DFT results

crystal & symmetry & system & method & volume [Å3/atom] \\
\hline
Ga$_{2}$AlBAs$_{4}$ & Pm & -0.75% uniaxial strain along [100] & MACE-MPA-0 (machine-learned potential) & 21.0 \\